Computed values

We ran r2SCAN meta-GGA on the (001) surface of IrLaGe [I4<sub>1</sub>md] (top layer La, then Ge) and found that its vacuum work function is 2.24 eV.

When a V<sub>Ti</sub> center in Sn<sub>9</sub>TiO<sub>20</sub> [C2/m] is calculated with HSE06 hybrid DFT, the (0/1−) acceptor level above the valence band is 1.96 eV, the (0/1−) acceptor level below the conduction band is 1.31 eV, the (1−/3−) transition level above the valence band is 2.00 eV, the (1−/3−) transition level below the conduction band is 1.27 eV, the (3−/4−) transition level above the valence band is 2.22 eV and the (3−/4−) transition level below the conduction band is 1.05 eV.

When the (10-10) surface of Nb<sub>3</sub>NiS<sub>6</sub> [P6<sub>3</sub>22] (top layer half a layer of Nb<sub>2</sub>S<sub>4</sub>, then NiNb<sub>2</sub>S<sub>4</sub>) is calculated with r2SCAN meta-GGA, the vacuum work function is 4.51 eV.

When ZnGeSe<sub>2</sub> [P3m1] is calculated with r²SCAN+rVV10, the exfoliation energy per unit area is 59.2 meV Å⁻², the energy cost per atom of exfoliating a layer is 201 meV atom⁻¹, the E<sub>exf</sub> (unrelaxed layer) is 73.1 meV Å⁻², the electrostatic potential step across the monolayer is 2.50 eV and the monolayer thickness between outermost atomic centers is 4.73 Å.

When a H<sub>i</sub> center in AgYSe<sub>2</sub> [P2<sub>1</sub>2<sub>1</sub>2<sub>1</sub>] is calculated with DD-RSH-CAM, the (1+/1−) transition level above the valence band is 1.45 eV and the (1+/1−) transition level below the conduction band is 0.87 eV.

When the (110) surface of Ir<sub>5</sub>TiMg<sub>2</sub>B<sub>2</sub> [P4/mbm] (top layer half a layer of Ti, then MgIr<sub>2</sub>) is calculated with r2SCAN meta-GGA, the isotropic part of the surface stress tensor (positive for tension) is 3.9 N/m.

When the (10-2) surface of BaFe2(SeO3)4 [P2/c] (ending in half a plane of Fe over Se) is calculated with r²SCAN+U, the position of filled surface states above the valence band edge is 0.21 eV, the depth of empty surface states below the conduction band minimum is 0.20 eV and the isotropic part of the surface stress tensor (positive for tension) is -0.4 N/m.

We ran r²SCAN with HSE06 band edges on an Er<sub>Hf</sub> center in ferroelectric orthorhombic HfO<sub>2</sub> and found that its zero-phonon energy for electron capture at a centre of charge 0 is 5.28 eV, its Franck–Condon shift for electron capture at charge 0 is 1.09 eV, its ⟨ħω⟩ (e⁻ capture, initial q = 0) is 51 meV, its lower bound on the Huang–Rhys factor S for electron capture in charge state 0 is 21.3, its classical activation energy for non-radiative electron capture by a centre of charge 0 is 4.03 eV and its free-to-bound emission peak (radiative electron capture, initial q = 0) is 4.19 eV.

When the (101) surface of GaMnNi<sub>2</sub> [I4/mmm] (top layer half a layer of Mn, then Ni) is calculated with r2SCAN meta-GGA, the surface energy is 2.15 J/m2.

We ran r2SCAN meta-GGA on the (0001) surface of Ca<sub>8</sub>SrBa<sub>4</sub> [R-3m] (top layer Ba, then Ca and Ca) and found that its surface energy is 0.44 J/m2.

When CeSi<sub>2</sub>P<sub>6</sub> [Cmc2<sub>1</sub>] is calculated with r2SCAN meta-GGA, the μ<sub>0M</sub> is 0.063 T.

When a V<sub>P</sub> center in IrP<sub>2</sub> [P2<sub>1</sub>/c] (at (0.34, 0.62, 0.13) on a 4e lattice site) is calculated with r²SCAN with HSE06 band edges (remark: further charges may be stable), the (1+/0) donor level above the valence band is 0.66 eV, the (1+/0) donor level below the conduction band is 0.51 eV, the (0/1−) acceptor level above the valence band is 0.91 eV and the (0/1−) acceptor level below the conduction band is 0.25 eV.

We ran HSE06 hybrid DFT on the (Se<sub>Si</sub> + Ni<sub>i</sub>) complex in diamond cubic Si and found that its binding energy of the complex (positive means attraction) for Fermi level at the valence band maximum is -0.02 eV, its binding energy of the complex (positive means attraction) for Fermi level in the middle of the gap is 0.04 eV, its binding energy of the complex (positive means attraction) for Fermi level at the conduction band minimum is 0.16 eV and its binding energy of the complex (positive means attraction) for neutral defects is 0.16 eV.

When the (C<sub>Si</sub> + V<sub>Si</sub>) complex in 3C-SiC is calculated with HSE06 hybrid DFT (remark: C_Si–v_Si can rearrange into a lower defect; v_Si can rearrange into a lower defect), the binding energy of the complex (positive means attraction) for Fermi level in the middle of the gap is 0.46 eV, the binding energy of the complex (positive means attraction) for Fermi level at the conduction band minimum is 0.34 eV and the binding energy of the complex (positive means attraction) for neutral defects is 0.46 eV.

When a V<sub>P</sub> center in luzonite-type Ga<sub>3</sub>InP<sub>4</sub> (at the allowed chemical potentials that minimize its formation energy) is calculated with r²SCAN with HSE06 band edges, the defect formation enthalpy with the Fermi energy at midgap is 2.58 eV.

We ran r2SCAN meta-GGA on a self-trapped hole (STH) in Tb3CuSiSe7 [P63, hexagonal] (remark: no self-trapped carrier was found) and found that its E<sub>trap</sub> is 0.00 eV.